{"compound": "Ge4SnSiN8", "space_group": "Pm", "method": "DFT-PBEsol", "calculated band gap [eV]": 1.88}
{"compound": "Sr3InN3", "space_group": "P63/m", "method": "B3LYP", "calculated band gap [eV]": 1.73}